Calculated properties

- In-Pb compound In7Pb2 (P-31m, #162): PET-OMAD-S (machine-learned potential) E_f 0.01 eV atom⁻¹